Calculated properties

| crystal | symmetry | case | functional | remark | formation energy from the elements [eV/atom] |
|---|---|---|---|---|---|
| Br7Mn2Rb3 | No. 139 | - | HSE06 | not the ground state | -1.65 |
| In3La3MgSr | No. 160 | - | r2SCAN+SOC | doubtful: it includes the strain energy of another functional's geometry | -0.52 |
| zirconium monosulfide | No. 129 | - | rev-vdW-DF2 | doubtful: it includes the strain energy of another functional's geometry | -1.65 |
| AuLa2Si2 | No. 12 | - | HSE06 | doubtful: it includes the strain energy of another functional's geometry | -0.86 |
| Sb2SeTe2 | C2/m | sheet, 1 layer | SevenNet-l3i5+D3(BJ) (machine-learned potential) | - | -0.11 |
| Ca2YZn3 | No. 123 | - | LDA | doubtful: it includes the strain energy of another functional's geometry | -0.26 |
| BeSe2Zn | No. 31 | - | PBEsol | - | -0.72 |
| Ag2GaSr2 | No. 15 | - | PET-OMAD-S (machine-learned potential) | - | -0.31 |
| B4C4LiNa3 | No. 187 | - | PET-OMAD-S (machine-learned potential) | - | -0.09 |
| CdHg6Te8Zn | No. 6 | - | PBEsol | - | -0.19 |
| CsClF2 | Pnnm | - | SCAN+rVV10 | doubtful: it includes the strain energy of another functional's geometry | -1.92 |
| CoNi2Ta | No. 119 | - | PBEsol | - | -0.30 |
| CaCuZnAl | R3m | - | r²SCAN | - | -0.28 |
| Co3Ni4Pt2 | No. 12 | - | r²SCAN | doubtful: it includes the strain energy of another functional's geometry | -0.07 |
| As2CsNa2Rb3 | No. 156 | - | r2SCAN+D3(BJ) | doubtful: it includes the strain energy of another functional's geometry | -0.48 |
| Hf3S4Se8Ti2Zr | No. 1 | - | MACE-MPA-0 (machine-learned potential) | doubtful: it includes the strain energy of another functional's geometry | -1.34 |
| Ag2Cu2LiZn4 | No. 71 | - | SevenNet-0 (machine-learned potential) | - | -0.09 |
| Ba2Bi2Zn | No. 72 | - | HSE06 | - | -0.91 |
| MnPd2Pt2Zn3 | No. 47 | - | PBEsol | - | -0.48 |
| BiInMg | No. 62 | - | PBEsol | - | -0.12 |
| AsCuK2PRb3 | No. 160 | - | HSE06 | - | -0.33 |
| PtTa5 | No. 65 | - | PBEsol | - | -0.23 |
| Co5Pd2 | No. 12 | - | PBEsol | - | 0.06 |
| Ti4VPd3 | P4/mmm | - | PET-OMat-S (machine-learned potential) | - | -0.41 |